First-principles data

gas-phase dissociation SiH(NsBu2) → SiH + NsBu2
functional: B2GP-PLYP-D3(BJ)//ωB97X-D3(BJ)
remark: not checked against measurements
bond cleavage energy at 0 K: 3.99 eV

gas-phase dissociation MoCl3(NCMe) → MoCl2(NCMe) + Cl, NCMe: acetonitrile
functional: B2GP-PLYP-D3(BJ)//ωB97X-D3(BJ)
remark: not checked against measurements
bond cleavage energy at 0 K: 2.95 eV

gas-phase dissociation BCl2(OSiMe3) → BCl2 + OSiMe3
functional: ωB97M-V//ωB97X-D3(BJ)
remark: not checked against measurements
bond cleavage energy at 0 K: 6.57 eV

the gas-phase dissociation NbF5(CO) → NbF4(CO) + F
functional: B2GP-PLYP-D3(BJ)//ωB97X-D3(BJ)
remark: not checked against measurements
bond cleavage energy at 0 K: 5.28 eV

gas-phase dissociation TaO(OMe) → Ta(OMe) + O
functional: ωB97M-V//ωB97X-D3(BJ)
remark: not checked against measurements; spin-contaminated
bond cleavage energy at 0 K: 8.00 eV

gas-phase dissociation GeCl(NMe2)2 → GeCl(NMe2) + NMe2
functional: B2GP-PLYP-D3(BJ)//ωB97X-D3(BJ)
remark: not checked against measurements
bond cleavage energy at 0 K: 0.95 eV

gas-phase dissociation Si(OMe)4 → Si(OMe)3 + OCH3
functional: r2SCAN-D4//ωB97X-D3(BJ)
remark: not checked against measurements
bond cleavage energy at 0 K: 4.96 eV

the gas-phase dissociation PMe2(NCO) → PMe(NCO) + CH3
functional: ωB97M-V//ωB97X-D3(BJ)
remark: not checked against measurements
bond cleavage energy at 0 K: 3.07 eV

the gas-phase dissociation TiF4(py) → TiF4 + pyridine, py: pyridine
functional: r2SCAN-D4//ωB97X-D3(BJ)
remark: not checked against measurements
bond cleavage energy at 0 K: 0.86 eV

gas-phase dissociation Zr(NMe2)(OH)3 → Zr(OH)3 + NMe2
functional: ωB97M-V//ωB97X-D3(BJ)
remark: not checked against measurements
bond cleavage energy at 0 K: 3.65 eV

vapor-phase RuCl(OH) splitting into neutral RuCl and OH fragments
functional: ωB97M-V//ωB97X-D3(BJ)
remark: not checked against measurements
bond cleavage energy at 0 K: 3.63 eV

the gas-phase dissociation Co(CO)2(NO)(OH2) → Co(CO)2(NO) + H2O
functional: PBE0-D3(BJ)//ωB97X-D3(BJ)
remark: not checked against measurements
bond cleavage energy at 0 K: 0.52 eV

reaction YH₃(g) → YH₂(g) + H(g)
functional: PBE0-D3(BJ)//ωB97X-D3(BJ)
remark: not checked against measurements
bond cleavage energy at 0 K: 2.89 eV

the gas-phase dissociation SO(OH) → S(OH) + O
functional: B2GP-PLYP-D3(BJ)//ωB97X-D3(BJ)
remark: not checked against measurements
bond cleavage energy at 0 K: 4.87 eV

the gas-phase dissociation GeMe2Et → GeMeEt + CH3
functional: ωB97M-V//ωB97X-D3(BJ)
remark: not checked against measurements
bond cleavage energy at 0 K: 2.01 eV

reaction HfF₄(OH₂)(g) → HfF₃(OH₂)(g) + F(g)
functional: PBE0-D3(BJ)//ωB97X-D3(BJ)
remark: not checked against measurements
bond cleavage energy at 0 K: 6.82 eV

the gas-phase dissociation HfCl3Br → HfCl2Br + Cl
functional: r2SCAN-D4//ωB97X-D3(BJ)
remark: not checked against measurements
bond cleavage energy at 0 K: 5.24 eV

reaction BFBr(g) → BF(g) + Br(g)
functional: r2SCAN-D4//ωB97X-D3(BJ)
remark: not checked against measurements
bond cleavage energy at 0 K: 2.57 eV

reaction CF₃NO(g) → CF₂NO(g) + F(g), parent molecule: trifluoronitrosomethane
functional: r2SCAN-D4//ωB97X-D3(BJ)
remark: not checked against measurements
bond cleavage energy at 0 K: 3.97 eV

the gas-phase dissociation CClBr2I → CClBrI + Br
functional: r2SCAN-D4//ωB97X-D3(BJ)
remark: not checked against measurements
bond cleavage energy at 0 K: 2.06 eV

gas-phase dissociation Zn(NHtBu)2 → Zn(NHtBu) + NHtBu
functional: r2SCAN-D4//ωB97X-D3(BJ)
remark: not checked against measurements
bond cleavage energy at 0 K: 3.19 eV

the gas-phase dissociation SnMe3(NHMe) → SnMe3 + NHMe
functional: r2SCAN-D4//ωB97X-D3(BJ)
remark: not checked against measurements
bond cleavage energy at 0 K: 2.69 eV

gas-phase dissociation TiCpMe → TiMe + Cp
functional: r2SCAN-D4//ωB97X-D3(BJ)
remark: not checked against measurements
bond cleavage energy at 0 K: 4.10 eV

the gas-phase dissociation GeH(CF3) → Ge(CF3) + H
functional: PBE0-D3(BJ)//ωB97X-D3(BJ)
remark: not checked against measurements
bond cleavage energy at 0 K: 2.82 eV

the gas-phase dissociation YH(NHMe)2 → Y(NHMe)2 + H
functional: B2GP-PLYP-D3(BJ)//ωB97X-D3(BJ)
remark: not checked against measurements
bond cleavage energy at 0 K: 2.93 eV

reaction ZnFI(g) → ZnI(g) + F(g)
functional: CCSD(T)//ωB97X-D3(BJ)
remark: not checked against measurements
bond cleavage energy at 0 K: 5.21 eV

gas-phase dissociation SnCl3(StBu) → SnCl2(StBu) + Cl
functional: B2GP-PLYP-D3(BJ)//ωB97X-D3(BJ)
remark: not checked against measurements
bond cleavage energy at 0 K: 3.54 eV

the gas-phase dissociation SnEtCl3 → SnEtCl2 + Cl
functional: ωB97M-V//ωB97X-D3(BJ)
remark: not checked against measurements
bond cleavage energy at 0 K: 3.75 eV

reaction Si₂H₆(g) → Si₂H₅(g) + H(g)
functional: PBE0-D3(BJ)//ωB97X-D3(BJ)
remark: not checked against measurements
bond cleavage energy at 0 K: 3.59 eV

gas-phase dissociation AlH(NEt2) → Al(NEt2) + H
functional: PBE0-D3(BJ)//ωB97X-D3(BJ)
remark: not checked against measurements
bond cleavage energy at 0 K: 1.80 eV

the gas-phase dissociation MoCl(NMe2) → Mo(NMe2) + Cl
functional: B2GP-PLYP-D3(BJ)//ωB97X-D3(BJ)
remark: not checked against measurements
bond cleavage energy at 0 K: 4.66 eV

the gas-phase dissociation MnH(CO)3 → MnH(CO)2 + CO
functional: r2SCAN-D4//ωB97X-D3(BJ)
remark: not checked against measurements; a ground state's spin is unsure
bond cleavage energy at 0 K: 1.63 eV